First-principles data

- LaPdGe2Si [I4mm], +2% biaxial strain in the (100) plane, other dimensions held: r2SCAN meta-GGA average distance from each atom to its closest neighbor 2.634 Å, shortest Ge–neighbor distance in the first coordination shell 2.531 Å, longest Ge bond length in the first coordination shell 2.669 Å
- Au3CuAg2 [C2/m]: DFT (PBEsol) average distance from each atom to its closest neighbor 2.794 Å, lattice constant a 9.000 Å, length of lattice vector b 3.948 Å, unit cell dimension c 5.695 Å, interaxial angle β in the conventional cell 108.6 °, mean Cu–neighbor distance (12 nearest neighbors) 2.813 Å
- SrLi2SiTe4 [I-42m], +2.4% biaxial strain in the (001) plane, other dimensions held: HSE06 hybrid DFT average distance from each atom to its closest neighbor 2.733 Å, shortest Sr–neighbor distance in the first coordination shell 3.541 Å, longest Sr bond length in the first coordination shell 3.631 Å
- BaMg2SbBi [P3m1], at the lattice parameters of SrMg2SbBi: r2SCAN meta-GGA average distance from each atom to its closest neighbor 2.978 Å, average nearest-neighbor distance at the 6-coordinate Ba site 3.457 Å
- RbSnH2 [C2], on the lattice of RbGeH2: r2SCAN meta-GGA average distance from each atom to its closest neighbor 2.039 Å, average nearest-neighbor distance at the 2-coordinate Sn site 1.789 Å
- BaLaCuO4 [I4mm], +3% (001) biaxial strain, out-of-plane dimension fixed: r2SCAN meta-GGA average distance from each atom to its closest neighbor 2.182 Å, shortest Cu–neighbor distance in the first coordination shell 1.972 Å
- Cd5Ag [P-6m2], at the lattice parameters of Au5Ag: r2SCAN meta-GGA average distance from each atom to its closest neighbor 2.864 Å, average nearest-neighbor distance at the 12-coordinate Cd site 2.924 Å
- HfO2 [Pmn21], +2.25% shear strain between [100] and [010]: r2SCAN meta-GGA average distance from each atom to its closest neighbor 2.069 Å, shortest O–neighbor distance in the first coordination shell 2.059 Å, longest O bond length in the first coordination shell 2.318 Å